At the rVV10 level, a sheet of PdSe₆I₂ (P-1, No. 2) (2-layer) shows a CBM depth below vacuum of 4.86 eV.